DFT results

HgCdAsI in No. 160 (biaxial ε$_{∥}$ = -1%, (0001) plane) was studied in DFT (LDA), where its strain energy equals 2.315 meV/atom and its mean in-plane stress σ$_{∥}$ (positive = tensile) equals -1.136 GPa. Within rigid-ion Morse (force field), Co2CrFe3O8 in R-3m (-1.5% biaxial strain in the (0001) plane) is found to have a strain energy of 4.922 meV/atom and a mean in-plane stress σ$_{∥}$ (positive = tensile) of -5.170 GPa.